Formula & Symmetry & Theory & Result \\
\hline
Eu2Sc2Sn2O & I4/mmm & r2SCAN & per-atom electron population of the occupied Eu(5d) states 1.5; Eu 5d-band center vs. EF (occupied states) -2.82 eV; per-atom electron population of the occupied Eu(4f) states 6.9; Eu 4f-band center vs. EF (occupied states) -0.41 eV; per-atom electron population of the occupied Sc(3d) states 1.6; Sc 3d-band center vs. EF (occupied states) -2.69 eV \\
Zn2YLaGe2 & P63/mmc & r2SCAN & E_form -0.81 eV atom⁻¹ \\
HfAgKSe2S & P21/m & r2SCAN+rVV10 & me* (DOS) 0.88 mₑ; NC (300 K) 2.1e+19 per cm³; energy offset of the second conduction band from the first 0.27 eV; mh* 0.68 mₑ; hole density-of-states effective mass 1.2 mₑ; hole effective density of states (Nv) at 300 K 3.5e+19 per cm³ \\
Pt6MnY & P4/mmm & r2SCAN & average net Bader charge per Y atom 1.80 e; average net Bader charge per Mn atom 1.12 e; average net Bader charge per Pt atom -0.49 e \\